At the r2SCAN level, the substitutional-interstitial Ag-N pair (Ag on the Cu site) in copper [Fm-3m, #225] (108-site supercell, 2.20 Å apart, sharing 4 host neighbours, N beside 5 Cu) shows a relaxation volume change ΔV$_{rel}$ on pairing of 0.6 Å³, a largest displacement among the host lattice atoms of 0.28 Å, a Bader charge on Ag of -0.02 e, a minimum Ag-Cu distance of 2.53 Å, an Ag off-site displacement of 0.19 Å and a Bader charge on N of -1.17 e.